DFT results

We ran HSE06 ΔSCF on r²SCAN geometries on a Ga atom (with a share of the trapped electrons; neighbours O at 1.86, 1.88 and 1.89 Å; nearest metal Zn at 2.45 Å; 1.65 Å from the defect) at an O vacancy (charge 0; the missing O was bonded to 2 In, 1 Ga and 1 Zn; nearest metals Zn at 1.6 Å, Ga at 1.7 Å, In at 2.4 Å, In at 2.6 Å and In at 3.5 Å) in amorphous In-Ga-Zn-O (In:Ga:Zn = 2:3:1) (remark: not checked against measurements; a learned potential made the glass) and found that its E<sub>B</sub>(Ga 2p) − ⟨E<sub>B</sub>(Ga 2p, defect-free film)⟩ is -0.67 eV.

When a Ga atom (with a share of the trapped electrons; neighbours O at 1.90, 1.91 and 1.91 Å; nearest metal Ga at 2.47 Å; 1.51 Å from the defect) at an O vacancy with one H 2.8 Å away (charge -1; as H on metal; the missing O was bonded to 3 Ga; the metals nearest to the vacant site are Ga at 1.5 Å, Ga at 1.6 Å, Ga at 2.3 Å, Ga at 2.9 Å and Ga at 3.1 Å) in amorphous Ga-Zn-O with Ga:Zn = 5:1 is calculated with r²SCAN ΔSCF (remark: not checked against measurements; a learned potential made the glass; metals trap two of the electrons; without the cell's charged background, about 0.2 eV higher per unit of positive charge), the E<sub>B</sub>(Ga 2p) − ⟨E<sub>B</sub>(Ga 2p, defect-free film)⟩ is -0.71 eV.

We ran HSE06 ΔSCF on a Ga atom (bonded to 3 N at 1.91 to 2.00 Å and 1 O at 1.94 Å; bonded to the added O; 1.2 Å into the Al0.25Ga0.75N from the interface at the N face (000-1) of Al0.25Ga0.75N) at an N dangling bond (backed by two Al and one Ga) with O in place of the N (charge 0; 1.0 Å into the Al0.25Ga0.75N from the interface at the N face (000-1) of Al0.25Ga0.75N) in a stack of SiO2 on the polar faces of Al0.25Ga0.75N (remark: atoms' shifts narrowly missed their lab check; one small model of the interface) and found that its Ga 2p core-level shift (CLS) referenced to the same atom in the defect-free cell is 0.37 eV.

We ran r²SCAN ΔSCF on a nearest-neighbor V<sub>P</sub>–H<sub>i</sub> pair in zinc-blende GaP (#216) (charge 0, atom: Ga with 1 H at 1.90 Å and 3 P at 2.32 to 2.41 Å, 1.9 Å from the defect) (remark: such values missed their lab check, which had only other elements; one k-point can split like atoms by about 0.3 eV) and found that its Ga 2p core-level binding energy shift from the defect-free crystal is 0.36 eV, its initial-state contribution to the Ga 2p core-level shift relative to the perfect crystal is 0.40 eV and its screening contribution to the Ga 2p binding-energy shift with respect to the pristine crystal is -0.04 eV.

We ran LAK ΔSCF on r²SCAN geometries on a Ga atom (neighbours O at 1.90, 1.98, 2.00 and 2.04 Å; H at 1.57 Å; nearest metal Ga at 2.89 Å; 1.57 Å from the defect) at interstitial H (charge -1; as H on metal; nearest metals Ga at 1.6 Å, Ga at 2.5 Å, Ga at 2.9 Å, Ga at 3.0 Å and Ga at 3.2 Å) in amorphous Ga-Zn-O with Ga:Zn = 2:1 (remark: not checked against measurements; a learned potential made the glass; usually not the lowest form at this charge; without the cell's charged background, about 0.2 eV higher per unit of positive charge) and found that its E<sub>B</sub>(Ga 2p) − ⟨E<sub>B</sub>(Ga 2p, defect-free film)⟩ is -0.19 eV.

We ran r²SCAN ΔSCF on a Ga atom (with a share of the trapped electrons; neighbours O at 1.90, 1.90 and 1.94 Å; nearest metal Ga at 2.66 Å; 1.47 Å from the defect) at an O vacancy (charge 0; the missing O was bonded to 1 In and 2 Ga; nearest metals Ga at 1.5 Å, Ga at 1.7 Å, In at 2.2 Å, Ga at 3.5 Å and Ga at 3.6 Å) in amorphous In-Ga-O with In:Ga = 1:5 (remark: not checked against measurements; a learned potential made the glass) and found that its E<sub>B</sub>(Ga 2p) − ⟨E<sub>B</sub>(Ga 2p, defect-free film)⟩ is -0.39 eV.

When a Ga atom (neighbours O at 1.85, 1.85, 1.87 and 1.88 Å; nearest metal Ga at 2.85 Å; 2.23 Å from the defect) at an O vacancy (charge +2; the missing O was bonded to 3 Ga; nearest metals Ga at 2.2 Å, Ga at 2.5 Å, Ga at 2.5 Å, Ga at 3.0 Å and Ga at 3.6 Å) in amorphous-phase Ga<sub>2</sub>O<sub>3</sub> is calculated with HSE06 ΔSCF on r²SCAN geometries (remark: not checked against measurements; a learned potential made the glass; without the cell's charged background, about 0.2 eV higher per unit of positive charge), the E<sub>B</sub>(Ga 2p) − ⟨E<sub>B</sub>(Ga 2p, defect-free film)⟩ is 0.71 eV.

When a Ga atom (bonded to 4 N at 1.91 to 1.96 Å; 3.7 Å from the defect's centre; 3.6 Å into the Al0.25Ga0.75N from the interface at the N face (000-1) of GaN) at interstitial H (charge -1; 0.3 Å into the Al0.25Ga0.75N from the interface at the N face (000-1) of GaN) in a stack of pseudomorphic Al<sub>0.25</sub>Ga<sub>0.75</sub>N/GaN(0001) is calculated with PBEsol ΔSCF on HSE06 geometries (remark: atoms' shifts narrowly missed their lab check; one small model of the interface; the alloy is an ordered stand-in), the Ga 2p core-level shift (CLS) referenced to the same atom in the defect-free cell is -0.43 eV, the contribution of initial-state effects to the gallium 2p XPS shift compared with the same atom without the defect is -0.42 eV and the ΔE<sub>B</sub>^final(Ga 2p), screening term only, vs. the same atom without the defect is -0.01 eV.